Computed values

r²SCAN run on In at the fcc Cu Σ7 (321)[-111] symmetric tilt GB, replacing Cu at the most compressed boundary site, coverage of one solute atom per 0.96 nm² (remark: this method missed its lab check) finished: segregation energy from a substitutional site in bulk Cu (negative if bound) = 0.03 eV